Computed values

Calculations on an S atom (in CH3O2S; bonded to 2 O and C, and to Co of the surface) of reacted MeSO3H (split into CH3O2S (on Co) and OH (on Co)) on bare (0001)-oriented cobalt surface (adsorbate coverage of 1.19 per nm²) with PBEsol ΔSCF on r2SCAN+rVV10 geometries (remark: not checked against measurements; other products may be lower) yield a core-level S 2p3/2 binding-energy shift (relative to S bonded to 3 O and C in gaseous MeSO3H, after adding the adsorbate-free surface's work function) of -3.46 eV.

With HSE06 ΔSCF on r2SCAN+rVV10 geometries, we obtain for an S atom (in C2H5S, which has no bond to the surface; bonded to C) of the adsorbed product of the step OH* + EtSH → SEt* + H2O on MgO(111) after surface hydroxylation, with 13.1 OH/nm² in bridging positions (adsorbate coverage of 1.09 per nm²) (remark: not checked against measurements; the product may have lower forms) a ΔEB(S 2p3/2) relative to S bound to H and C in C₂H₅SH(g) of -5.18 eV.

With PBEsol ΔSCF on r2SCAN+rVV10 geometries, we obtain for an S atom (bonded to H and C, and to 2 W of the surface) of intact adsorbed MeSH on bare (110)-oriented tungsten surface (adsorbate coverage of 0.88 per nm²) (remark: not checked against measurements; at best metastable, as a reacted form is lower) a core-level S 2p3/2 binding-energy shift (relative to S bonded to H and C in gaseous MeSH, after adding the adsorbate-free surface's work function) of -0.40 eV.

With r2SCAN ΔSCF on r2SCAN+rVV10 geometries, we obtain for an S atom (in F3S; bonded to 3 F, and to 2 Ru of the surface) of reacted SF4 (split into F3S (on Ru) and F (on Ru)) on bare (0001)-oriented ruthenium surface (adsorbate coverage of 0.99 per nm²) (remark: not checked against measurements; other products may be lower) a XPS chemical shift of S 2p3/2 vs. S bonded to 4 F in SF4(g) (adsorbate-free surface work function added) of -6.33 eV, an initial-state contribution to ΔCEBE(S 2p3/2) w.r.t. S bonded to 4 F in an isolated SF4 molecule, with the work function φ of the adsorbate-free slab added of -1.54 eV and a screening contribution to the S 2p3/2 binding energy shift with respect to S bound to 4 F in gaseous SF4, with the work function of the adsorbate-free surface added of -4.79 eV.

Calculations on an S atom (bonded to 2 O, and to Co of the surface) of intact adsorbed SO2 on bare CoSi2(111), ending in a Si-Co-Si trilayer (coverage 0.91 per nm²) with r2SCAN ΔSCF on r2SCAN+rVV10 geometries (remark: not checked against measurements) yield a XPS chemical shift of S 2p3/2 vs. S bonded to 2 O in SO2(g) (adsorbate-free surface work function added) of -4.51 eV, an initial-state contribution to ΔCEBE(S 2p3/2) w.r.t. S bonded to 2 O in an isolated SO2 molecule, with the work function φ of the adsorbate-free slab added of -0.29 eV and a screening contribution to the S 2p3/2 binding energy shift with respect to S bound to 2 O in gaseous SO2, with the work function of the adsorbate-free surface added of -4.22 eV.

Calculations on an S atom (in Br2HHfS; bonded to H and Hf; accepting an H bond from O) of the adsorbed product of the step O-HfBr3* + H2S → O-HfBr2(SH)* + HBr (earlier: HfBr4 binds at O-H and loses Br as HBr) on silanol-terminated SiO2 (α-cristobalite, (101) face) with 4.9 single ≡Si–OH sites per nm² (adsorbate coverage of 0.61 per nm²) with HSE06 ΔSCF on r2SCAN+rVV10 geometries (remark: not checked against measurements; the product may have lower forms) yield a ΔBE(S 2p3/2) vs. gas-phase H2S (reference S bonded to 2 H) of -2.25 eV.

With r2SCAN ΔSCF on r2SCAN+rVV10 geometries, we obtain for an S atom (in SH; bonded to H, and to Hf of the surface) of reacted H2S (split into SH (on Hf) and H (on O)) on bare monoclinic HfO2(-111) (coverage 0.76 per nm²) (remark: not checked against measurements; other products may be lower) a ΔBE(S 2p3/2) vs. gas-phase H2S (reference S bonded to 2 H) of -3.43 eV, a S 2p3/2 BE shift, initial-state part (reference: S bonded to 2 H in gas-phase H2S) of -0.94 eV and a S 2p3/2 BE shift due to final-state effects, referenced to S with 2 bonded H neighbors in H2S vapor of -2.49 eV.

With RPBE ΔSCF on r2SCAN+rVV10 geometries, we obtain for an S atom (in C2H5S; bonded to C, and to 3 Rh of the surface) of reacted EtSH (split into C2H5S (on Rh) and H (on Rh)) on bare (111)-oriented rhodium surface (adsorbate coverage of 1.01 per nm²) (remark: not checked against measurements; other products may be lower) a core-level S 2p3/2 binding-energy shift (relative to S bonded to H and C in gaseous EtSH, after adding the adsorbate-free surface's work function) of -1.27 eV.

With RPBE ΔSCF on r2SCAN+rVV10 geometries, we obtain for an S atom (bonded to 2 H, and to 2 Ru of the surface) of intact adsorbed H2S on bare RuAl(110) (coverage 1.00 per nm²) (remark: not checked against measurements; at best metastable, as a reacted form is lower) a XPS chemical shift of S 2p3/2 vs. S bonded to 2 H in H2S(g) (adsorbate-free surface work function added) of -1.39 eV.

Calculations on an S atom (in F4S, which has no bond to the surface; bonded to 4 F) of reacted SF6 (split into F4S (with no bond to the surface) and 2 × F (on Si)) on H-terminated Si(100)-(2×1) (one H per dimer atom) (adsorbate coverage of 0.85 per nm²) with r2SCAN ΔSCF on r2SCAN+rVV10 geometries (remark: not checked against measurements; other products may be lower; less sure, as electrons probably drifted into a level that the hole pulls down; a charge-transfer final state, so the main line may lie higher) yield a ΔBE(S 2p3/2) vs. gas-phase SF6 (reference S bonded to 6 F) of -6.05 eV and a S 2p3/2 BE shift due to final-state effects, referenced to S with 6 bonded F neighbors in SF6 vapor of -2.60 eV.

Calculations on an S atom (bonded to H and C, and to Si of the surface) of intact adsorbed EtSH on β-Si3N4 (0001) surface without adsorbates (adsorbate coverage of 0.67 per nm²) with r2SCAN ΔSCF on r2SCAN+rVV10 geometries (remark: not checked against measurements; the surface is metastable, as it has a lower form; at best metastable, as a reacted form is lower) yield a ΔEB(S 2p3/2) relative to S bound to H and C in C₂H₅SH(g) of 1.12 eV, an initial-state part of the S 2p3/2 shift (relative to S bonded to H and C in gaseous EtSH) of 2.84 eV and a final-state (screening) part of the S 2p3/2 shift (relative to S bonded to H and C in gaseous EtSH) of -1.72 eV.

With RPBE ΔSCF on r2SCAN+rVV10 geometries, we obtain for an S atom (in C6H5S; bonded to C, and to 3 Mo of the surface) of reacted PhSH (split into C6H5S (on Mo) and H (on Mo)) on bare (110)-oriented molybdenum surface (adsorbate coverage of 0.89 per nm²) (remark: not checked against measurements; other products may be lower) a core-level S 2p3/2 binding-energy shift (relative to S bonded to H and C in gaseous PhSH, after adding the adsorbate-free surface's work function) of -2.06 eV.